## θ-Al2O3 (space group C2/m), N on O's site, on the O site with 3 Al neighbours at a mean 1.79 Å, net spin 1 μB at charge 0 and 0 μB at charge -1, in a metastable form at charge -1
HSE results
remark: such barriers missed their lab check, and real ones can be far lower
electron capture barrier E$_b$ (classical, CCD, initial charge state q = 0): 0.73 eV
activation barrier for capture of an electron at charge 0, Marcus model: 0.76 eV
classical barrier for hole capture at charge state -1 (configuration-coordinate diagram): 0.84 eV
Marcus activation energy for hole capture by the defect in charge state -1: 0.73 eV

## clean β-Ga$_2$O$_3$(010) slab, surface Ga atom (bonded to 3 O, and to F of the adsorbate; 0.1 Å above the adsorbate-free surface's top heavy atom) beside reacted MoF6 (split into F4Mo (on Ga and O) and 2 × F (on Ga)), at a coverage of 0.73/nm²
PBEsol ΔSCF on r2SCAN+rVV10 geometries results
remark: its lab check passed, but had no case like this; the surface is metastable, as it has a lower form; other products may be lower
ΔBE(Ga 2p3/2) vs. the substrate peak: -0.46 eV

## bare monoclinic HfO2(-111), C atom (bonded to 3 H and Pt; one of 2 alike) of intact adsorbed Pt(MeCp)Me3, coverage 0.76 per nm²
PBEsol ΔSCF on r2SCAN+rVV10 geometries results
remark: its lab check passed, but had no case like this
E$_B$(C 1s) (adsorbate-free surface E$_{vac}$ = 0, calibrated to one experimental line): 289.34 eV

## polar orthorhombic Hf$_{0.5}$Zr$_{0.5}$O$_2$ containing Si on 3.12% of cation sites and uncompensated V_O on 3.12% of O sites, no applied stress, one quasirandom Zr$_{16}$Hf$_{15}$SiO$_{62}$ supercell, single-domain homogeneous reversal by way of the T phase (P4_2/nmc)
DFT-LDA results
remark: not checked against measurements
switching barrier E$_b$: 39.8 meV per formula unit
energy offset of the reversed-polarization state from the starting state, without dopant migration: 18.7 meV per formula unit
½ΔP on switching, c-axis component: 55.1 μC/cm2